AlF3 in the amorphous phase, reaction Al* + F* + SiBr4(g) → AlBr* + SiFBr3(g) at a top Al atom (originally bonded to 5 F), A = 1.39 nm² per surface cell by RPBE//r2SCAN+rVV10 (remark: not checked against measurements; one site of one small amorphous model) → reaction energy ΔE for taking up the ligand -0.09 eV
clean α-Al2O3(0001) surface, reaction Al* + H(Me2amd)(g) → Al(Me2amd)* + H* (on O) (Me2amd = N,N'-dimethylacetamidinate) at a top Al atom (originally bonded to 3 O), A = 1.37 nm² per surface cell by rev-vdW-DF2//r2SCAN+rVV10 (remark: not checked against measurements; a state may be metastable) → reaction energy ΔE for taking up the ligand -2.29 eV
a-HfO2 surface, F surface density 6.7 nm⁻², reaction HfI2* + F* + HI(g) → HfI3* + HF(g) at a top Hf atom (originally bonded to 5 F and 1 O), A = 1.19 nm² per surface cell by r2SCAN+rVV10 (remark: not checked against measurements; a state may be metastable; one patch of a glass that a learned potential made; the surface is metastable, as it has a lower form) → reaction energy ΔE for taking up the ligand 0.50 eV